Computed values

- adsorbate-free Ir (111) facet, Cl atom (in Cl4Ta; bonded to Ta) of the adsorbed product of the step TaCl5 → TaCl4* + Cl*, adsorbed at an areal density of 0.98/nm²: RPBE ΔSCF on r2SCAN+rVV10 geometries (remark: its lab check passed, but had no case like this; the product may have lower forms) Cl 2p3/2 binding energy (referenced to the Fermi level, calibrated to one measured line) 198.52 eV
- a-Al2O3 with OH coverage of 7.2 nm⁻², Cl atom (bonded to Sn; Cl-Sn 2.34 Å; one of 2 alike) of intact adsorbed SnCl4, adsorbed at an areal density of 0.90/nm²: PBEsol ΔSCF on r2SCAN+rVV10 geometries (remark: its lab check passed, but had no case like this; one small patch, and a learned potential made the glass; the surface is metastable, as it has a lower form) Cl 2p3/2 core ionization energy (relative to the vacuum level of the surface with no adsorbate, calibrated using one experimental peak) 203.42 eV